{"formula": "NpS₈Tl₃Y₃", "sg": "#166", "xc": "DFT-HSE06", "calculated least direct gap [eV]": 2.01}
{"formula": "As₂Br₂Cd₃Hg", "sg": "#51", "xc": "r²SCAN+rVV10", "electrons per atom (filled shells, As 4p)": 4.4, "band centre from the valence band top (filled shells, As 4p) [eV]": -1.53, "electrons per atom (filled shells, Br 4p)": 5.7, "band centre from the valence band top (filled shells, Br 4p) [eV]": -2.69}
{"formula": "Br₆CaRe", "sg": "#148", "xc": "r²SCAN+rVV10", "mean Bader charge (Ca) [e]": 1.57, "mean Bader charge (Re) [e]": 1.51, "mean Bader charge (Br) [e]": -0.51}
{"formula": "Ag₅AlGa", "sg": "#63", "xc": "DFT-r2SCAN", "permittivity at 633 nm (ε1)": -14, "permittivity at 633 nm (ε2)": 18}
{"formula": "Cu₂Pt₉Ti", "sg": "#123", "xc": "DFT-r2SCAN", "elastic constant (C11) [GPa]": 329, "elastic constant (C12) [GPa]": 205, "elastic constant (C13) [GPa]": 206, "elastic constant (C33) [GPa]": 329, "elastic constant (C44) [GPa]": 100, "elastic constant (C66) [GPa]": 107}
{"formula": "lithium zinc iodide", "sg": "#62", "xc": "r²SCAN+rVV10", "hole mass (along b) [m_e]": 1.7, "hole mass (along a) [m_e]": 1.9, "hole mass (along c) [m_e]": 3.0}
{"formula": "C₈H₁₁BF₄N₆O₂", "sg": "#2", "xc": "r²SCAN+rVV10", "nearest neighbours (H–N) [Å]": 1.01, "nearest neighbours (C–H) [Å]": 1.08, "nearest neighbours (C–O) [Å]": 1.24, "nearest neighbours (C–N) [Å]": 1.31, "nearest neighbours (B–F) [Å]": 1.39}
{"formula": "C₈H₁₃Br₂NO₄", "sg": "#4", "xc": "r²SCAN+rVV10", "electron density of states mass [m_e]": 8.3, "effective density of conduction states at 300 K [per cm³]": 6e+20, "distance to the next conduction band [eV]": 0.00, "hole mass [m_e]": 13, "hole density of states mass [m_e]": 9.4, "effective density of valence states at 300 K [per cm³]": 7.2e+20}
{"formula": "Y2CrMnSi2C", "sg": "Cm", "xc": "DFT-r2SCAN", "formation energy [eV/atom]": -0.62}
{"formula": "Ca₃Ni₄Zn₂", "sg": "#12", "xc": "DFT-r2SCAN", "unscreened plasma energy of free electrons [eV]": 4.02, "least unscreened plasma energy over polarisations [eV]": 3.16, "lowest plasmon [eV]": 7.74, "plasmonic quality −ε1/ε2 at 633 nm": 0.36, "sunlight absorbed by an opaque piece [%]": 40, "daylight through a 10 nm film [%]": 32}
{"formula": "GeNi₇Sb₂", "sg": "#139", "xc": "DFT-r2SCAN", "formation energy [eV/atom]": -0.12}
{"formula": "GeNiV₂", "sg": "#123", "xc": "DFT-r2SCAN", "remark": "With all its spins parallel, the crystal lies 58 meV per spin above this order in r2SCAN, which is far less than in the model. So its spins don't follow the model, and none of these values can be relied on", "mean spins with what they induce (V) [μB]": 1.31}
{"formula": "AgCsPaSe₃", "sg": "#63", "xc": "r²SCAN+rVV10", "nearest neighbours (Ag–Se) [Å]": 2.61, "nearest neighbours (Pa–Se) [Å]": 2.90, "nearest neighbours (Cs–Se) [Å]": 3.59}
{"formula": "BiCdCs", "sg": "#129", "xc": "r²SCAN+rVV10", "formation energy [eV/atom]": -0.45}
{"formula": "KPbRbS₂", "sg": "#12", "xc": "r²SCAN+rVV10", "electrons per atom (filled shells, Rb 4p)": 6.0, "band centre from the valence band top (filled shells, Rb 4p) [eV]": -10.61, "electrons per atom (filled shells, K 3p)": 6.0, "band centre from the valence band top (filled shells, K 3p) [eV]": -13.62, "electrons per atom (filled shells, Pb 6s)": 1.8, "band centre from the valence band top (filled shells, Pb 6s) [eV]": -7.23}
{"formula": "BiHg₂LiS₄", "sg": "#121", "xc": "r²SCAN+rVV10", "nearest neighbours (Li–S) [Å]": 2.41, "nearest neighbours (Hg–S) [Å]": 2.56, "nearest neighbours (Bi–S) [Å]": 2.70}
{"formula": "Bi₂MgZr₆", "sg": "#189", "xc": "DFT-r2SCAN", "resistivity times mean free path along worst axis [×10⁻¹⁶ Ω m²]": 44.1}
{"formula": "I₄Li₂NaTl", "sg": "#121", "xc": "r²SCAN+rVV10", "distance to the next valence band [eV]": 0.81}
{"formula": "Br₉Cd₂Cs₃Sr", "sg": "#164", "xc": "r²SCAN+rVV10", "hole mass (in the ab plane) [m_e]": 2.0, "hole mass (along c) [m_e]": 2.4}
{"formula": "K₄NaNp₃O₁₂", "sg": "#139", "xc": "r²SCAN+U", "formation energy [eV/atom]": -2.65}
{"formula": "TiFe4Pt", "sg": "F-43m", "xc": "DFT-r2SCAN", "site moments (Ti) [μB]": -1.01, "site moments (Fe) [μB]": 2.67, "site moments (Pt) [μB]": 0.37}
{"formula": "N₃NaSi₂", "sg": "#36", "xc": "r²SCAN shifted to the HSE06 gap", "refractive index at 589 nm (along a)": 1.99, "refractive index at 589 nm (along b)": 1.93, "refractive index at 589 nm (along c)": 1.95}
{"formula": "Cs2BeTe2", "sg": "Ibam", "xc": "r²SCAN+rVV10", "formation energy [eV/atom]": -1.00}
{"formula": "nickelbischofite (NiCl₂·6H₂O)", "xc": "r²SCAN+U+rVV10", "distance to the next valence band of its spin [eV]": 0.16}